Calculated properties

Task: estimate the RPA@r2SCAN result for RhIn2 in I4/mcm (remark: doubtful: it includes the strain energy of another functional's geometry).
Answer: E_form -0.40 eV atom⁻¹